Q: What does OFR2 give for In2PAs in P3m1 (-1.2% biaxial strain in the (0001) plane)?
A: The V/N is 26.2 Å^3/atom.

Q: What does HSE06 give for GaAl2B2N5 in R3m (-2.25% biaxial strain in the (0001) plane)?
A: The calculated band gap is 3.48 eV.

Task: estimate the r2SCAN+rVV10 result for tetragonal In2MnS4Sn in I-42m, No. 121.
Answer: net magnetization 0.00 μB/atom

Q: What does PBEsol give for tetragonal AsBi2Ga4Sb in I-4, No. 82?
A: The bulk modulus B0 is 50 GPa.

Q: What does r2SCAN give for monoclinic O4Sn3Zn in Pm, No. 6?
A: The V/N is 19.6 Å^3/atom.

Task: estimate the HSE06+D3(BJ) result for monoclinic Se in C2/m, No. 12 (at 4 GPa).
Answer: min. optical phonon freq. at Γ (imag. as negative) -110.7 cm^-1

Task: estimate the r2SCAN result for monoclinic Co2CuTa2V in C2/m, No. 12.
Answer: mean distance d_avg of the 12 nearest atoms from the Cu site 2.621 Å

Task: estimate the PBEsol result for K2NaNbO4 in I-4.
Answer: V/N 19.0 Å^3/atom

Task: estimate the HSE06+BSE result for rhombohedral AlLu2O6Y in R-3, No. 148.
Answer: BSE refractive index at 589 nm 2.071

Task: estimate the optPBE-vdW result for CaAuAs in P-6m2 (+3% uniaxial strain along [1-100]).
Answer: V/N 23.7 Å^3/atom

Q: What does PBEsol give for monoclinic BaBi2S5Sr in Cm, No. 8?
A: The V/N is 28.6 Å^3/atom.

Q: What does r2SCAN+D3(BJ) give for CdY2O4 in Cmcm?
A: The min. optical phonon freq. at Γ (imag. as negative) is -46.28 cm^-1, the average ε∞ is 4.313 and the mean long-wavelength refractive index is 2.077.

Task: estimate the PBEsol result for cubic CdIn4MgO8 in F-43m, No. 216.
Answer: bulk modulus B0 140 GPa

Q: What does HISS give for monoclinic P4V in C2/m, No. 12?
A: The calculated band gap is 0.00 eV.

Task: estimate the MACE-MPA-0 (machine-learned potential) result for hexagonal Fe3PbSb2 in P-6m2, No. 187.
Answer: min. optical phonon freq. at Γ (imag. as negative) 64.14 cm^-1

Q: What does PBEsol give for trigonal GaIn3Sb2 in P-3m1, No. 164?
A: The calculated band gap is 0.00 eV.

Q: What does PBEsol give for tetragonal InSc in P4/mmm, No. 123?
A: The bulk resistivity at room temperature is 21.1 μΩ cm.

Q: What does r2SCANh give for orthorhombic AlAs2In3Sb2 in Pmm2, No. 25?
A: The calculated band gap is 0.66 eV.

Task: estimate the MACE-MPA-0 (machine-learned potential) result for hexagonal La2O in P6_3mc, No. 186.
Answer: bulk modulus B0 50 GPa

Task: estimate the LDA result for orthorhombic Cu4Ni2PtRh in Fmm2, No. 42.
Answer: electronic DOS in a window of about ±0.4 eV centered on the Fermi energy 1.149 states/eV per atom, spin polarization P close to the Fermi level -12.91 % and highest spin moment of any atom 0.362 μB

Q: What does PET-OMAD-S (machine-learned potential) give for orthorhombic MgN2Ti in Pmmn, No. 59?
A: The V/N is 11.8 Å^3/atom.

Q: What does PBEsol give for orthorhombic TeTi5 in Cmmm, No. 65 (at 12 GPa) (remark: without LO-TO splitting)?
A: The highest-frequency Γ mode without LO–TO splitting is 296 cm^-1.

Task: estimate the PBEsol result for trigonal AgF6GaSn in P312, No. 149.
Answer: effective mass of electrons 0.57 m_0

Q: What does r2SCAN give for AgTaCl6 in R-3 (+1.5% biaxial strain in the (0001) plane)?
A: The min. optical phonon freq. at Γ (imag. as negative) is 44.12 cm^-1.